Calculated properties

compound  space group  theory  ΔEf [eV atom⁻¹]
HfZr3  P63/mmc  DFT (PBEsol)  0.0